DFT-r2SCAN run on indium(II) sulfide (Pm-3m) finished: theoretical density = 5.938 g/cc, nearest-neighbor distance averaged over all atoms = 2.988 Å, length of lattice vector a = 3.450 Å, average S-site bond length (8 nearest neighbors) = 2.988 Å [experimental value: InS (Pnnm): density 5.18 g/cm³]
HSEsol run on orthorhombic ZnSiN2 (Pna21), +4.5% shear strain between [001] and [100] finished: calculated minimum direct band gap = 5.059 eV
DFT-r2SCAN run on Ti3S (P6322) (remark: without LO-TO splitting) finished: ω_max(Γ) = 495 cm-1
rev-vdW-DF2 run on Al2Ca2Se5 (P-3m1) finished: conduction-band effective mass = 0.18 m0
DFT-HSE06 run on RuCo2NiAl2 (P3m1), at 5 GPa finished: net spin moment = 0.5 μB per atom
rev-vdW-DF2 run on ordered Ti0.25Zr0.75S0.25Se1.75 (P3m1) finished: calculated band gap Eg = 0.0 eV
r²SCAN+D3(BJ) run on ordered Mg0.5Zn1.5SnO3 (P4mm) finished: reciprocal of the direction-averaged inverse hole effective mass = 0.790 m0, median photon energy of the optical transitions = 5.735 eV
DFT-r2SCAN run on elemental silicon (Pm-3n) (remark: doubtful: the k-mesh, or the interpolation on it, may be too coarse) finished: mean density of states in a window of roughly ±0.2 eV centred on EF = 0.453 states/eV per atom
SG4 run on ordered Sn0.3125Ge0.625Si0.0625 (P3m1) finished: enthalpy of formation = 0.1 eV per atom
SevenNet-l3i5 (machine-learned potential) run on RhCaBr6 (R-3) finished: mean atomic volume = 30 Å3/atom
rSCAN run on AlGa6Sb6As (R3m), at 2 GPa finished: calculated band gap Eg = 0.0 eV
vdW-DF2 run on Zn5SeTe4 (I-4m2) finished: calculated band gap Eg = 0.6 eV
SevenNet-0 (machine-learned potential) run on Sn3Pd8 (C2/m) (remark: doubtful: it relaxed to a cell whose proportions differ from the given one's by over 8%) finished: enthalpy of formation = -0.5 eV per atom
rev-vdW-DF2 run on PtSnO4 (Cmmm) finished: calculated band gap Eg = 0.0 eV
DD-RSH-CAM run on calcium orthoplumbate (I4/mmm) finished: calculated minimum direct band gap = 4.396 eV
DFT-HSE06 run on Ag3PSe4 (Pmn21), -1.5% biaxial strain in the (001) plane (remark: doubtful: this method may have relaxed the cell to another structure than the given one) finished: calculated minimum direct band gap = 1.361 eV, E_strained − E_unstrained = 2.359 meV per atom, average in-plane stress (tensile positive) = -0.961 GPa
DFT-PBEsol run on PrGaO3 (Pm-3m) finished: enthalpy of formation = -2.6 eV per atom
DD-RSH-CAM run on CrLi3O3H3 (R3), on the lattice of Li3MoO3H3 finished: calculated band gap Eg = 4.3 eV
DFT-r2SCAN run on RhVTe (F-43m) finished: lowest q = 0 optical phonon frequency ν_opt (minus sign if imaginary) = 161.4 cm-1
DFT-PBEsol run on Pt3SnTe8 (P2/m), -4.5% biaxial strain in the (010) plane (remark: doubtful: it relaxed to a cell whose proportions differ from the given one's by over 8%) finished: mean density of states in a window of roughly ±0.4 eV centred on EF = 0.374 states/eV per atom, E_strained − E_unstrained = 43.28 meV per atom, average in-plane stress (tensile positive) = -6.702 GPa
DFT (LDA) run on WS2, sheet, +1% biaxial strain in its plane finished: lowest q = 0 optical phonon frequency ν_opt (minus sign if imaginary) = 297.4 cm-1
SevenNet-l3i5+D3(BJ) (machine-learned potential) run on C20H10Cl8O4 (P-1) (remark: without LO-TO splitting) finished: ω_max(Γ) = 3191 cm-1
DFT-r2SCAN run on Ni8N (Fm-3m), spins ferromagnetic finished: net spin moment = 0.4 μB per atom
SevenNet-0+D3(BJ) (machine-learned potential) run on HgAg2SiS2Se2 (Fmm2) finished: enthalpy of formation = -0.3 eV per atom